Ge(111), with one H on each top Ge atom, etch step (*Ge)GeHF2 + HF(g) → *GeH + GeHF3(g) (HF breaking the last Ge-Ge back bond), 1.25 nm² cell by RPBE//r2SCAN+rVV10 (remark: not checked against measurements) => E$_{ads}$ = E(surface + reactant) − E(surface) − E(reactant) -0.14 eV, reaction energy from separated reactants to separated products -0.12 eV, final-state energy relative to the separated reactants (products still adsorbed) 0.04 eV, E$_{des}$ of the gaseous product -0.16 eV
InP (110) surface, no adsorbates, etch step CF3I(g) → CF3 (on 1 In) + I (on 1 P) (CF3I breaking its C-I bond), 1.47 nm² cell by HSE06-D3(BJ)//r2SCAN+rVV10 (remark: not checked against measurements) => E$_{ads}$ of the reactant prior to reaction (more negative = stronger binding) -0.75 eV, E(product) − E(separated reactants) -0.79 eV
OH-covered a-SiO$_2$ with 4.1 OH sites per nm², reaction O-H* + SiMe4 → O-SiMe3* + CH4 (first ligand exchange), 1.45 nm² cell by RPBE//r2SCAN+rVV10 (remark: not checked against measurements; one patch of a glass that a learned potential made; the reference surface relaxed to a lower form) => E(pre-reaction complex) − E(surface) − E(gas-phase reactant) 0.37 eV, reaction energy from separated reactants to separated products -1.11 eV, ΔE from infinitely separated reactants to infinitely separated products for the best of the sites tested -0.95 eV, energy change on going from infinitely separated reactants to surface-bound products, before any desorb -0.93 eV, energy of desorption of the volatile reaction product -0.18 eV
otherwise H-terminated 3C-SiC(001)-(2×1) surface, reaction SiH2Cl2(g) → SiHCl2* + H* (dissociative adsorption) at the two atoms of one dimer (bare Si and bare Si), 1.52 nm² cell by rev-vdW-DF2//r2SCAN+rVV10 (remark: not checked against measurements) => adsorption energy before reaction, E(adsorbed) − E(separated) -0.46 eV, energy of the product relative to the separated reactants -2.86 eV
rutile SnO$_2$(110), hydroxylated with 4.7 terminal OH/nm² and 4.7 bridging OH/nm², reaction O-GaEt2* + H2O → O-GaEt(OH)* + C2H6 (co-reactant's ligand exchange; following O-H* + GaEt3 → O-GaEt2* + C2H6; the grafted Ga is bonded to one O and one OH of the surface), 1.29 nm² cell by r2SCAN+rVV10 (remark: not checked against measurements; sensitive to the slab's thickness) => adsorption energy before reaction, E(adsorbed) − E(separated) -0.77 eV, reaction energy from separated reactants to separated products -1.28 eV, E$_{rxn}$ at the most stable site found (separated products vs. separated reactants) -1.41 eV, reaction energy excluding product desorption (separated reactants to adsorbed products) -1.52 eV, desorption energy of the volatile product 0.24 eV
hydroxylated monoclinic HfO2(-111), with 2.3 terminal OH and 2.3 bridging OH per nm², reaction O-H* + BH3 → O-BH2* + H2 (first ligand exchange), 1.31 nm² cell by RPBE//r2SCAN+rVV10 (remark: not checked against measurements) => E(pre-reaction complex) − E(surface) − E(gas-phase reactant) -1.22 eV
clean GaSb (110), reaction Zn(CH3)2(g) → ZnCH3* + CH3* (dissociative adsorption; ZnCH3 goes to the Sb atom and CH3 to the Ga atom) at two bonded surface atoms (bare Ga and bare Sb), 1.58 nm² cell by r2SCAN+rVV10 (remark: not checked against measurements) => adsorption energy before reaction, E(adsorbed) − E(separated) -0.70 eV, energy of the product relative to the separated reactants -1.20 eV
fluorinated w-ZnO(10$\bar{1}$0) (11.9 F/nm²), ligand transfer F* + CF3COOH → CF3COO* + HF, which hands CF3COO to a top Zn atom (originally bonded to 4 F and 1 O), 1.34 nm² cell by ωB97M-V//r2SCAN+rVV10 (remark: not checked against measurements; the surface is metastable, as it has a lower form) => E$_{ads}$ of the reactant prior to reaction (more negative = stronger binding) -0.99 eV, E(adsorbed products) − E(separated reactants) -0.56 eV, reaction energy from the separated reactants to the separated products, in the surface's lowest form found -0.30 eV
clean anatase-TiO$_2$(101), reaction N2H4 → NHNH2* + H* (dissociative adsorption), 1.16 nm² cell by RPBE//r2SCAN+rVV10 (remark: not checked against measurements) => E(pre-reaction complex) − E(surface) − E(gas-phase reactant) -0.64 eV, energy of reaction from isolated reactants to product 0.32 eV, ΔE$_r$ (separated reactants → product) at the best site found 0.18 eV
Si(100)-(2×1):H (one H per dimer atom), reaction Si-H* + Mg(EtCp)2 → Si-Mg(EtCp)* + EtCpH (ligand exchange on a hydrogen-ended surface), 1.18 nm² cell by rev-vdW-DF2//r2SCAN+rVV10 (remark: not checked against measurements) => E(pre-reaction complex) − E(surface) − E(gas-phase reactant) -0.73 eV, reaction energy from separated reactants to separated products 0.40 eV, energy change on going from infinitely separated reactants to surface-bound products, before any desorb -0.16 eV, energy of desorption of the volatile reaction product 0.56 eV
bare AlN(10-10), reaction MeOH → OMe* + H* (dissociative adsorption), 0.93 nm² cell by HSE06-D3(BJ)//r2SCAN+rVV10 (remark: not checked against measurements) => adsorption energy before reaction, E(adsorbed) − E(separated) -1.60 eV, energy of the product relative to the separated reactants -3.11 eV
hydroxylated hexagonal La2O3(0001), with 10.0 OH per nm², reaction O-H* + Si2Cl6 → O-Si(SiCl3)Cl2* + HCl (first ligand exchange; SiCl3 = trichlorosilyl), 1.20 nm² cell by rev-vdW-DF2//r2SCAN+rVV10 (remark: not checked against measurements) => adsorption energy before reaction, E(adsorbed) − E(separated) -2.37 eV, reaction energy from separated reactants to separated products -1.29 eV, E$_{rxn}$ at the most stable site found (separated products vs. separated reactants) -1.90 eV
pristine Ag(111) surface, reaction N2H4 → NHNH2* + H* (dissociative adsorption), 1.15 nm² cell by RPBE//r2SCAN+rVV10 (remark: not checked against measurements) => adsorption energy before reaction, E(adsorbed) − E(separated) -0.03 eV, energy of the product relative to the separated reactants 1.62 eV, energy of reaction from isolated reactants to product, at the best site identified 1.40 eV
Si$_{0.5}$Ge$_{0.5}$(100)-2×1 with one H saturating the dangling bond of each dimer atom, etch step (*Ge)(*Si)(*SiH)GeH + HCl(g) → (*Si)(*SiH)GeHCl + *GeH (HCl breaking the Ge-Ge back bond), at the Ge that starts bonded to H at 1.54, Si at 2.40, Si at 2.46 and Ge at 2.44 Å, whose 2.44 Å bond breaks, 1.22 nm² cell by HSE06-D3(BJ)//r2SCAN+rVV10 (remark: not checked against measurements; one random arrangement of the alloy) => E$_{ads}$ = E(surface + reactant) − E(surface) − E(reactant) -0.25 eV, E(product) − E(separated reactants) 0.27 eV
fluorine-terminated bixbyite-type Y$_2$O$_3$(111) with a F surface density of 3.1 nm⁻², ligand transfer F* + TiCl4 → Cl* + TiFCl3, which hands Cl to a top Y atom (originally bonded to 3 O and 3 F), 1.94 nm² cell by r2SCAN+rVV10 (remark: not checked against measurements; the reagent may bind far more strongly at the surface's O) => E$_{ads}$ of the reactant prior to reaction (more negative = stronger binding) -2.60 eV
pristine Cu(110) surface, reaction NH3 → NH2* + H* (dissociative adsorption), 1.08 nm² cell by RPBE//r2SCAN+rVV10 (remark: not checked against measurements) => adsorption energy before reaction, E(adsorbed) − E(separated) -0.42 eV, energy of the product relative to the separated reactants 0.11 eV, energy of reaction from isolated reactants to product, at the best site identified -0.09 eV
hydroxylated monoclinic ZrO$_2$(001) with 7.5 bridging OH/nm², reaction O-Hf(C5H5)(NMe2)2* + H2O → O-Hf(C5H5)(NMe2)(OH)* + HNMe2 (co-reactant's ligand exchange; following O-H* + HfCp(NMe2)3 → O-Hf(C5H5)(NMe2)2* + HNMe2; the grafted Hf is bonded to two O and one OH of the surface), 1.07 nm² cell by r2SCAN+rVV10 (remark: not checked against measurements) => adsorption energy before reaction, E(adsorbed) − E(separated) -0.96 eV, reaction energy from separated reactants to separated products -0.56 eV, E$_{rxn}$ at the most stable site found (separated products vs. separated reactants) -1.15 eV, reaction energy excluding product desorption (separated reactants to adsorbed products) -0.70 eV, desorption energy of the volatile product 0.14 eV
H-covered Ge(001)-2×1, reaction SnCl4(g) + H* → SnCl3* + HCl(g) (exchange with a surface group; the two bonds swap partners) at a surface Sn atom next to Ge, 2.56 nm² cell by rev-vdW-DF2//r2SCAN+rVV10 (remark: not checked against measurements) => adsorption energy before reaction, E(adsorbed) − E(separated) -0.37 eV, reaction energy from separated reactants to separated products -0.76 eV, reaction energy excluding product desorption (separated reactants to adsorbed products) -0.90 eV, desorption energy of the volatile product 0.14 eV
β-Si$_3$N$_4$(10$\bar{1}$0) (NH$_2$: 4.5 nm⁻², NH: 4.5 nm⁻²), etch step (*N)3SiF + HF(g) → (*N)2SiF2 + *NH (HF breaking the Si-N back bond, with a neighbouring group of the surface as the proton's relay), 1.32 nm² cell by HSE06-D3(BJ)//r2SCAN+rVV10 with a ωB97M-V cluster correction (remark: not checked against measurements) => E$_{ads}$ = E(surface + reactant) − E(surface) − E(reactant) -0.84 eV, E(product) − E(separated reactants) -0.33 eV
β-ZrF$_4$(100) with one added ZrF$_4$ unit, ligand transfer F* + TiCl4 → Cl* + TiFCl3, which hands Cl to the added Zr atom (originally bonded to 6 F; already with 1 Cl in place of as many F), 1.54 nm² cell by r2SCAN+rVV10 (remark: not checked against measurements) => E$_{ads}$ of the reactant prior to reaction (more negative = stronger binding) -1.15 eV, reaction energy from the separated reactants to the separated products 0.07 eV, E(adsorbed products) − E(separated reactants) -0.92 eV, energy to desorb the gaseous product 0.99 eV
fluorine-terminated bixbyite-type In$_2$O$_3$(111) with a F surface density of 3.4 nm⁻², ligand transfer F* + Al(CH3)3 → CH3* + AlF(CH3)2, which hands CH3 to a top In atom (originally bonded to 3 O and 3 F; already with 1 CH3 in place of as many F), 1.78 nm² cell by ωB97M-V//r2SCAN+rVV10 (remark: not checked against measurements; the reagent may bind far more strongly at the surface's O) => E$_{ads}$ of the reactant prior to reaction (more negative = stronger binding) -1.68 eV